DFT results

r²SCAN gives Sc4SiS8 (#216) a magnetization M of 0.00 μB per atom.